Computed values

formula  case  theory  remark  activation energy of the reaction from the adsorbed state, from the local Arrhenius slope at 250 °C [eV]  log10 of the forward rate constant from the adsorbed state (s⁻¹) at 250 °C  base-10 logarithm of the reverse rate coefficient in s⁻¹ at 250 °C  Arrhenius activation energy of the gaseous product's desorption step, 250 °C [eV]  log10 k_des (k_des in s⁻¹) for the gaseous product at 250 °C  log10 of the probability of reaction per gas-surface collision at 250 °C
amorphous SiO2 with 4.1 OH per nm²  reaction Mo(CO)6 → Mo(CO)5* + CO at a full inhibitor layer of bis(dimethylamino)dimethylsilane (bound by SiMe2(NMe2)2 + H* → SiC4H12N* + C2H7N; 2.1 per nm²), less one molecule per cell,, 1.45 nm² cell, gas at 10 Pa  transition-state theory on optB88-vdW//r2SCAN+rVV10  not checked against measurements; one patch of a glass that a learned potential made; the reference layer relaxed to a lower form; the slab has a lower form; with estimated vibrations  1.38  -0.4  10.7  0.16  12.0  -10.2